SiH4 on the bare TiN(100) surface, molecular adsorption, coverage 0.86 nm⁻²
functional: r2SCAN+rVV10
net Bader charge of the adsorbate: 0.10 e
Δφ upon adsorption: 0.37 eV

(CH3)3CNH adsorbed on Hf/N-terminated HfN(100)
functional: rev-vdW-DF2
remark: the program warned about an electronic state
net Bader charge of the adsorbate: -0.66 e
work function change upon adsorption at one adsorbate per 1.03 nm²: -0.08 eV
maximum harmonic vibrational wavenumber of the adsorbate: 3332 1/cm

clean beta-phase Si3N4(0001) substrate after HBr adsorption, molecular adsorption, coverage 0.67 nm⁻²
functional: r2SCAN+rVV10
remark: the surface is metastable, as it has a lower form; at best metastable, as a reacted form is lower in r2SCAN+rVV10
net Bader charge of the adsorbate: 0.05 e
vacuum level shift upon adsorption: -0.58 eV

SiHI2 adsorbed on (112)-oriented, Si-terminated tetragonal MoSi2 after prior adsorption of 19.4 Mo atoms/nm², A = 1.24 nm²
functional: rev-vdW-DF2
remark: an adsorbed state may be short-lived
net Bader charge of the adsorbate: -0.51 e
work function shift upon adsorption: 0.06 eV
maximum harmonic vibrational wavenumber of the adsorbate: 2105 1/cm

CH3NCH on Al-terminated Al3Ta(110)
functional: rev-vdW-DF2
net Bader charge of the adsorbate: -0.90 e
work function change upon adsorption at one adsorbate per 1.4 nm²: -0.40 eV
maximum harmonic vibrational wavenumber of the adsorbate: 3008 1/cm

HNMe2 adsorbed on fluorinated wurtzite ZnO(10-10), with 11.9 F per nm², coverage 0.75 per nm², intact
functional: r2SCAN+rVV10
remark: the surface is metastable, as it has a lower form; a bond of the surface opens
net Bader charge of the adsorbate: 0.19 e
vacuum level shift upon adsorption: -1.34 eV

CH3CNHCH3 adsorbed on Rh(111)
functional: rev-vdW-DF2
net Bader charge of the adsorbate: -0.04 e
work function change upon adsorption at one adsorbate per 1.01 nm²: -1.08 eV
maximum harmonic vibrational wavenumber of the adsorbate: 3279 1/cm

AlClF/IrAl(110) with mixed Al/Ir termination
functional: rev-vdW-DF2
net Bader charge of the adsorbate: 0.42 e
work function change upon adsorption at one adsorbate per 1.02 nm²: 0.46 eV
maximum harmonic vibrational wavenumber of the adsorbate: 571 1/cm

CH2F2(ads) on a-HfO2, OH site density 6.7 /nm², molecular adsorption, coverage 0.84 nm⁻²
functional: r2SCAN+rVV10
remark: one small patch, and a learned potential made the glass
net Bader charge of the adsorbate: -0.03 e
vacuum level shift upon adsorption: -0.21 eV

C2H2 on hydroxylated α-cristobalite SiO2(101) with 4.9 Q3 silanols per nm², molecular adsorption, coverage 0.61 nm⁻²
functional: r2SCAN+rVV10
remark: at best metastable, as a reacted form is lower in r2SCAN+rVV10; some Bader basins are ill defined
net Bader charge of the adsorbate: 0.04 e

cyclo-[CH(SiCl)CHCHCHCH] on Si-terminated NbSi2(10-12)
functional: rev-vdW-DF2
net Bader charge of the adsorbate: -1.34 e
work function change upon adsorption at one adsorbate per 1.53 nm²: -0.27 eV
maximum harmonic vibrational wavenumber of the adsorbate: 3104 1/cm

Al(N(CH3)2)(CH3) adsorbed on Mo(321)
functional: rev-vdW-DF2
net Bader charge of the adsorbate: 0.04 e
work function change upon adsorption at one adsorbate per 1.11 nm²: -0.44 eV
maximum harmonic vibrational wavenumber of the adsorbate: 2988 1/cm

WCl5/Si(100)-(2×1)-Cl (one Cl bonded to each dimer atom), molecular adsorption, coverage 0.85 nm⁻²
functional: r2SCAN+rVV10
net Bader charge of the adsorbate: 0.00 e
vacuum level shift upon adsorption: 0.20 eV
modulus of the adsorbate's Hirshfeld-projected spin magnetic moment: 1.00 μ_B

BCl3 adsorbate on a hydroxylated Y2O3(111) surface (bixbyite structure) with a bridging OH coverage of 3.1 per nm², molecular adsorption, coverage 0.52 nm⁻²
functional: r2SCAN+rVV10
net Bader charge of the adsorbate: -0.06 e
vacuum level shift upon adsorption: 0.77 eV

Si-terminated IrSi(011) with adsorbed cyclo[C(CH)CCHCHCH] (axes b < a < c)
functional: rev-vdW-DF2
net Bader charge of the adsorbate: -1.44 e
work function change upon adsorption at one adsorbate per 1.57 nm²: -0.22 eV
maximum harmonic vibrational wavenumber of the adsorbate: 3129 1/cm

OSiO/Al3Sc(111) with mixed Al/Sc termination
functional: rev-vdW-DF2
net Bader charge of the adsorbate: -2.37 e
work function change upon adsorption at one adsorbate per 1.16 nm²: -0.03 eV
maximum harmonic vibrational wavenumber of the adsorbate: 567 1/cm